Simulation summary

| compound | case | functional | remark | result |
|---|---|---|---|---|
| hydrogen-passivated silicon (110) surface outside the reaction site | reaction H2O(g) → OH* + H* (dissociative adsorption) at two bonded surface atoms (bare Si and bare Si), 1.25 nm² cell | r²SCAN+rVV10 | - | zero-point correction to E_a from the adsorbed state -0.15 eV; zero-point energy correction to the transition-state energy relative to the separated reactants -0.04 eV; ΔZPE_ads before reaction 0.11 eV; zero-point energy correction to the reaction energy from the separated reactants to the product 0.02 eV |
| a-SiO₂, surface OH number density = 4.1 per nm² | etch step (*O)2SiF2 + H2O(g) → (*O)SiF2(OH) + *OH (H2O breaking the Si-O back bond; once the site has reacted with 1 HF), at a site where one Si atom starts bonded to F at 1.57, F at 1.57, O at 1.61, O at 1.61 Å, 1.45 nm² cell | r²SCAN+rVV10 | one patch of a glass that a learned potential made; one site of one small amorphous model; the surface is metastable, as it has a lower form | zero-point vibrational energy correction to the barrier from the adsorbed state -0.11 eV; zero-point energy correction to the transition-state energy, relative to the separated reactants 0.00 eV; zero-point energy correction to the pre-reaction adsorption energy 0.11 eV; zero-point energy correction to the reaction energy, from separated reactants to product 0.08 eV |
| H-covered Si(110) | reaction H* + H* → H2(g) (recombinative desorption) at two top atoms that surface each other across a trough (Ge-H and Ge-H), 1.25 nm² cell | r²SCAN+rVV10 | - | ZPE correction to E_a -0.09 eV; zero-point vibrational contribution to the energy of reaction to the separated products -0.14 eV |